First-principles data

Task: estimate the DFT (PBEsol) result for Ge₅Si₅C₄ (No. 160) (P = 8 GPa).
Answer: average DOS within approximately ±0.4 eV of the Fermi level 0.234 states/eV per atom